According to optB88-vdW//rev-vdW-DF2, the dissociation step *CNC(CH2)NC → *CH2CNC + *CN on N/Ru(0001) with 3.9 N atoms per nm² already on the surface (lateral cell area: 1.02 nm²) (remark: not checked against measurements; the layer rearranges into a higher form than its reference, and a lower one may exist; the search may have missed a lower arrangement of the layer) has a reaction energy (each species adsorbed separately) of 0.18 eV.
At the r2SCAN+rVV10//rev-vdW-DF2 level, the step in which adsorbed CH2CCH2 and adsorbed O react to give adsorbed CH2CCH and adsorbed OH on Mo(321) (remark: not checked against measurements) shows a reaction energy (each species adsorbed separately) of 0.02 eV.
According to RPBE//rev-vdW-DF2, the reaction MoO2(NH2)Br* → MoO2(NH2)* + Br* on Mo/N-terminated β-Mo2N(001) (remark: this method puts whole depositions too far uphill) has a reaction energy (each species adsorbed separately) of 0.28 eV.
According to r2SCAN+rVV10//rev-vdW-DF2, the surface reaction CH3N_ads → CH2N_ads + H_ads on single-crystal Cu(111) (remark: not checked against measurements) has a reaction energy (each species adsorbed separately) of 0.21 eV.
At the optB88-vdW//r2SCAN+rVV10 level, the reaction N-H* + Hf(OiPr)4 → N-Hf(OiPr)3* + iPrOH (Hf(OiPr)4 = tetraisopropoxohafnium) at a full inhibitor layer of acetylacetone (enol) (bound by Hacac + NH2* → C5H7O2* + NH3; 3.4 per nm²), less one molecule per cell, on a-Si3N4 slab terminated by NH2 (4.3 nm⁻²) and NH (4.3 nm⁻²) (slab cell with a surface area of 1.16 nm²) (remark: not checked against measurements; its edge-sharing tetrahedra may be unusually reactive; one patch of a glass that a learned potential made; the slab has a lower form) shows a reaction energy (from the separated reactants to the separated products) of 0.84 eV.
According to optB88-vdW//rev-vdW-DF2, the reaction CH2CNCH2* → CH2CNCH* + H* on Al-terminated RuAl(100) (remark: not checked against measurements) has a reaction energy (each species adsorbed separately) of 0.93 eV.
According to rev-vdW-DF2, the elementary step CH3* + * → CH2* + H* on NiSi2(111) with Si termination (remark: not checked against measurements) has a reaction energy (each species adsorbed separately) of 1.03 eV.
At the r2SCAN+rVV10//rev-vdW-DF2 level, the reaction SiF3CH3* → CH3* + SiF3* on Si-terminated C54-TiSi2(111) (remark: not checked against measurements) shows a reaction energy (each species adsorbed separately) of 0.07 eV.
According to r2SCAN+rVV10//rev-vdW-DF2, ring-opening of surface-bound cyclo[CCCHCHCH] into CCHCHCHC* on the aluminum/cobalt-terminated (110) facet of CoAl (remark: not checked against measurements; the energy of spin polarization is rev-vdW-DF2's; the slab's lower magnetic state isn't used) has a reaction energy (each species adsorbed separately) of -1.20 eV.
According to optB88-vdW//rev-vdW-DF2, RhH(CO)2* dissociation into RhH(CO)* and CO* on Rh(111) (remark: this method puts whole depositions too far uphill) has a reaction energy (each species adsorbed separately) of 0.04 eV.
According to r2SCAN+rVV10, the reaction Ru(acac)2(CO)2 → Ru(acac)2(CO)* + CO (Ru(acac)2(CO)2 = bis(acetylacetonato)dicarbonylruthenium) at a full inhibitor layer of (dimethylamino)trimethylsilane (bound by SiMe3(NMe2) + H* → SiC3H9* + C2H7N; 2.8 per nm²) on amorphous SiO2 surface with an OH density of 4.1 nm⁻² (slab cell with a surface area of 1.45 nm²) (remark: not checked against measurements; one patch of a glass that a learned potential made; the slab has a lower form) has a reaction energy (from the separated reactants to the adsorbed products) of 1.98 eV.
At the HSE06-D3(BJ)//r2SCAN+rVV10 level, the etch step H(g) → H (on its neighbour Si), with the surface's Si-Si parted (the first reaction of H• near the Si-Si dimer bond of (*O)(*Si)(*SiH)SiH; O inserted in one of its back bonds) on Si(100)-(2×1), with one H on each dimer atom (1.18 nm² cell) (remark: not checked against measurements) shows a reaction energy (from the separated reactants to the product) of -0.89 eV.
According to optB88-vdW//rev-vdW-DF2, the elementary step SiClI3* + * → SiI3* + Cl* on TaSi2(10-12) with Si termination (remark: not checked against measurements) has a reaction energy (each species adsorbed separately) of -1.32 eV.
At the optB88-vdW//rev-vdW-DF2 level, the reaction Al(iPr-amd)Cl2* → Al(iPr-amd)Cl* + Cl* on Al/Ni-terminated NiAl(110) (iPr-amd: N,N'-diisopropylacetamidinate) (remark: this method puts whole depositions too far uphill) shows a reaction energy (each species adsorbed separately) of 0.05 eV.
At the rev-vdW-DF2//r2SCAN+rVV10 level, the ligand transfer F* + BCl3 → Cl* + BFCl2, which hands Cl to a top Al atom (originally bonded to 3 O and 3 F; already with 1 Cl in place of as many F) on fluorinated α-Al2O3(0001) with 15.3 F/nm² (A = 1.37 nm² per surface cell) (remark: not checked against measurements; a surface atom is also pulled from its site) shows a reaction energy (from the separated reactants to the adsorbed products, before desorption) of 1.65 eV.
At the optB88-vdW//rev-vdW-DF2 level, the elementary step hfac* + HCOOH* → H(hfac)* + HCOO* over Ir(111) (Hhfac: hexafluoroacetylacetone (enol), hfac: hexafluoroacetylacetonate) (remark: not checked against measurements) shows a reaction energy (each species adsorbed separately) of -0.65 eV.
At the r2SCAN+rVV10//rev-vdW-DF2 level, the dissociation of adsorbed CH3CH(CH3)N into adsorbed CH3C(CH3)N and H on the Ni/Si-terminated NiSi(111) surface (remark: not checked against measurements) shows a reaction energy (each species adsorbed separately) of -0.19 eV.
According to RPBE//r2SCAN+rVV10, the etch step Br2(g) → Br (on 1 Mg) + Br (on 1 O) (Br2 breaking its Br-Br bond) on clean MgO(100) surface (1.41 nm² slab model) (remark: not checked against measurements; the product is barely a minimum) has a reaction energy (from the separated reactants to the product) of 0.84 eV.
At the RPBE//rev-vdW-DF2 level, scission of C2H5* into CH3CH* and H* on γ-TiAl(110) terminated by Al (remark: not checked against measurements) shows a reaction energy (each species adsorbed separately) of -0.04 eV.
According to RPBE//r2SCAN+rVV10, the reaction SiMe2Cl2 → SiC2H6* + Cl* + Cl* (in which further bonds part too; SiMe2Cl2 = dichlorodimethylsilane) on bare W(110) (1.13 nm² cell) (remark: not checked against measurements; other bonds change too) has a reaction energy (from the separated reactants to the adsorbed products, with the surface annealed) of -1.54 eV.